Computed values

Calculations on the reactant complex of the gas-phase insertion InF3 + SiHCl → In(SiHClF)F2 (singlet) with ωB97X-D3(BJ) yield a length of the In–F bond that is cleaved in the reaction of 2.16 angstrom, a Mayer bond order (MBO) of the In–F bond cleaved during the reaction of 0.30, an In–Si separation for the bond created by the reaction of 3.21 angstrom, an In–Si Mayer BO (bond made in the reaction) of 0.03, a Si–F separation for the bond created by the reaction of 1.78 angstrom and a Si–F Mayer BO (bond made in the reaction) of 0.68.
With r2SCAN on r2SCAN+rVV10 geometries, we obtain for a surface Ru atom (bonded to O and 9 Ru, and to N of the adsorbate; 1.0 Å below the adsorbate-free surface's top heavy atom; one of 2 alike) beside intact adsorbed Mo(NtBu)2(NMe2)2 on Ru(0001) with a quarter monolayer of atomic oxygen adsorbed at hcp hollows in a (2×2) arrangement (coverage = 0.57/nm2) a ground-state partial charge on Ru from Bader analysis of 0.36 e and a Bader charge of Ru with the core hole (hole charge included) of 0.04 e.
With r2SCAN meta-GGA, we obtain for a zinc atom occupying an aluminum lattice site paired with a nitrogen atom occupying an oxygen lattice site in sapphire (aluminum(III) oxide) (lowest formation energy configuration for each q) (remark: the pair may not be bound; not checked against measurements) a relaxation volume for q = -2, EF at the VBM of 10.0 Å³, a relaxation volume in charge state -2 with the Fermi level at the conduction band minimum of -5.9 Å³, a dΔE_f/dε for (001) in-plane biaxial strain (positive in tension), q = -2, εF = 0 at the VBM of -439 meV/%, a rate of change of the formation energy with uniaxial-stress tensile strain along [100], q = -2, Fermi energy at the valence band edge, lowest value over orientations of -163 meV/% and a max. dE_f/dε over orientations (uniaxial stress ∥ [100], tensile ε > 0, q = -2, EF = E_VBM) of -146 meV/%.
Calculations on a selenium atom occupying an oxygen lattice site in monoclinic gallium sesquioxide (4-fold Ga-coordinated O site, mean distance 2.01 Å, total magnetic moment 0 μB for q = +4 and 1 μB for q = +3, metastable configuration for q = +3) with HSE06 hybrid DFT (remark: it has rearranged away from the named sites; one charge is never the lowest (negative U); an unsure charge correction; from an extrapolated curve; such values missed their lab check) yield a ΔE_rel at q = +3, initial geometry q = +4 of 2.10 eV and a Huang–Rhys S of the final charge state +3 after a vertical transition at the geometry of charge state +4 of 52.
Calculations on gaseous Al(allyl) (name: (allyl)aluminium) with G0W0@ωB97X-D3(BJ)//ωB97X-D3(BJ) (remark: not checked against measurements) yield a binding energy of occupied level 2, counted from the highest, with levels of like energy grouped of 8.5 eV, a binding energy of occupied level 3, counted from the highest, with levels of like energy grouped of 12.9 eV, a binding energy of occupied level 4, counted from the highest, with levels of like energy grouped of 13.4 eV, a binding energy of occupied level 5, counted from the highest, with levels of like energy grouped of 13.6 eV, a binding energy of occupied level 6, counted from the highest, with levels of like energy grouped of 14.9 eV and a binding energy of occupied level 7, counted from the highest, with levels of like energy grouped of 16.5 eV.
With r2SCAN meta-GGA, we obtain for an O atom (bonded to 2 Ga and 1 Zn; 2.97 Å from the defect) at an O vacancy with one H 3.4 Å away (charge -1; as H on metal; the missing O was bonded to 2 Ga and 2 Zn; the metals nearest to the vacant site are Zn at 1.3 Å, Zn at 1.6 Å, Ga at 2.3 Å, In at 2.8 Å and Ga at 3.2 Å) in amorphous InGaZnO4 generated with a cooling rate of 3 K/ps (remark: not checked against measurements; a learned potential made the glass; it may ionize in a larger cell; metals trap two of the electrons, and in HSE06 such forms are almost never as stable as charge +1; without the cell's charged background, about 0.2 eV higher per unit of positive charge; with the core hole its sign may differ) an initial-state oxygen 1s core-electron binding energy minus its mean value in the film without defects of -0.20 eV and a change in the atom's initial-state O 1s binding energy on introducing the defect of -0.30 eV.
Calculations on the reactant complex of the gas-phase protolysis TaCl2F3 + HCl → TaCl3F2 + HF (singlet) with ωB97M-V//ωB97X-D3(BJ) (remark: not checked against measurements) yield a relative enthalpy at 298 K (vs. separated reactants) of -21.6 kJ/mol.
Calculations on the band of the umbrella of CH3 bonded to Si (the lower in wavenumber of 2 such; one mode per cell) at the reacting site after the step O-H* + HfCl4 → O-HfCl3* + HCl on SiO2(101) (α-cristobalite) terminated by 2.4 OH and 2.4 trimethylsilyloxy groups per nm² (supercell cross-section 1.6 nm²) with DFT (PBEsol) (remark: not checked against measurements; one of several forms of this termination; the product may have lower forms; rough, from few k-points) yield an IR band intensity per simulation cell (sum over both field directions parallel to the surface) of 59 km/mol.
With HSE06 on r2SCAN+rVV10 geometries, we obtain for anatase TiO2 with 1 In for Ti and 1 Cl for O in 16 formula units (lowest arrangement found, stress-free) (remark: the same calculation in r2SCAN+rVV10 missed its lab check; the rutile cell can't hold a distortion that may lower it; these methods wrongly put other TiO2 phases below rutile) a total energy with respect to the rutile phase of -38.0 meV per formula unit.
Calculations on an oxygen-site vacancy paired with a calcium atom occupying a zirconium lattice site in monoclinic zirconium(IV) oxide (charge -1, spin 1/2, on the O site with 3 Zr at a mean 2.09 Å, about C1 symmetry, nucleus: Zr with 6 O at 2.04 to 2.26 Å, with the most spin) with PBEsol on HSE06 geometries yield a N↑ − N↓ in the atom's Voronoi cell of 0.317 electrons.
Calculations on the band of the C-C stretch of CH bonded to two C and Ru (mixed with the bend of CH bonded to two C and Ru; C-C stretch of CH2 bonded to two C; the 3rd highest in wavenumber of 4 such; one mode per cell) at the reacting site after the step Ru(EtCp)2 → C14H17Ru* + H* (Ru(EtCp)2 dissociates at a C-H bond of an ethyl's CH3) on Ir(111), with a quarter layer of O in fcc hollows (2×2) (1.0 nm² cell) with r2SCAN+rVV10 (remark: such values missed their lab check in r2SCAN+rVV10; the product may have lower forms) yield a harmonic wavenumber of 1234 cm-1.
With LAK ΔSCF on r2SCAN geometries, we obtain for a W atom (bonded to 1 H at 1.85 Å, 2 O at 2.14 to 2.18 Å and 6 W at 2.70 to 3.29 Å; bonded to the added H; in the electrode's outer plane) at interstitial H (1.2 Å outside the electrode's outer plane) in a stack of amorphous HfO2 capacitor with W(110) electrodes and 6.2 excess O atoms per nm² (remark: atoms' shifts narrowly missed their lab check; one small model of the interface; the stack has a lower, rebuilt form) a W 4f BE shift vs. the same atom without the defect of 0.11 eV.